aluminum nitride, Ge_Al–Ge_Al pair, charge -1, spin 1/2, about Cs symmetry, nucleus: Al with 4 N at 1.85 to 1.89 Å, 5.0 Å from the atom with the most spin by r²SCAN on HSE06 geometries (remark: this charge is never the stable one) → ²⁷Al quadrupolar coupling constant 1.42 MHz, spin density integrated over the atom's Voronoi cell 0.003 electrons
alpha-Al2O3 in R-3c, N on O's site next to interstitial Cu, charge -1, spin 1/2, about C1 symmetry, nucleus: Al with 5 O at 1.79 to 2.08 Å and 1 Cu at 2.12 Å, with the most spin by hybrid DFT (HSE06) (remark: this charge is never the stable one) → ²⁷Al quadrupolar coupling constant -19.8 MHz, η_Q 0.04, spin density integrated over the atom's Voronoi cell 0.257 electrons, atomic s spin population ρ_s (PAW sphere) 0.116 electrons, atomic p spin population ρ_p (PAW sphere) 0.073 electrons, d-orbital spin population in the atom's PAW sphere 0.011 electrons